Simulation summary

* rankinite (tricalcium disilicate): DFT (r2SCAN) formation enthalpy -3.30 eV/atom [experimental value: formation enthalpy = -3943 kJ/mol (rankinite, 298 K)]